Simulation summary

1. TiTa3W4 [Immm]: r2SCAN Fermi-level DOS projected onto Ti 3d orbitals (per eV per Ti atom) 1.33, Fermi-level DOS projected onto Ta 5d orbitals (per eV per Ta atom) 0.81, Fermi-level DOS projected onto W 5d orbitals (per eV per W atom) 0.62
2. Rb2Ba2NpO6 [C2/m]: r2SCAN Np atomic magnetic moment μ(Np) 1.03 μ_B